{"compound": "Ir2PbSn3Ge2", "space_group": "P2_1", "method": "r²SCAN", "magnetic moment per atom [μ_B/atom]": 0.00}
{"compound": "Si2C2O3F6", "space_group": "P321", "method": "r2SCAN+rVV10", "magnetic moment per atom [μ_B/atom]": 0.00}
{"compound": "RbScF4", "space_group": "Ima2", "method": "r²SCAN", "magnetic moment per atom [μ_B/atom]": 0.00}
{"compound": "NiPS", "space_group": "P2_13", "method": "r²SCAN", "remark": "the magnetic order is undecided", "magnetic moment per atom [μ_B/atom]": 0.19}
{"compound": "K2ZnGeO4", "space_group": "Pca2_1", "method": "r²SCAN", "magnetic moment per atom [μ_B/atom]": 0.00}
{"compound": "TlLaS2", "space_group": "R-3m", "method": "r2SCAN+rVV10", "magnetic moment per atom [μ_B/atom]": 0.00}
{"compound": "Ce7Y2Pt2Pa2O24", "space_group": "Immm", "method": "r²SCAN", "magnetic moment per atom [μ_B/atom]": 0.00}
{"compound": "Zr16PbC8BiTe6", "space_group": "Amm2", "method": "r²SCAN", "magnetic moment per atom [μ_B/atom]": 0.00}